Computed values

1. MoMn2SnN [P4/mmm, tetragonal]: r²SCAN with spin–orbit coupling magnetic anisotropy constant 0.62 MJ/m³, magnetic anisotropy energy 0.13 meV per magnetic atom
2. TiFe6Ge6 [P6/mmm, hexagonal]: r²SCAN with spin–orbit coupling magnetic anisotropy constant -0.52 MJ/m³, magnetic anisotropy energy -0.096 meV per magnetic atom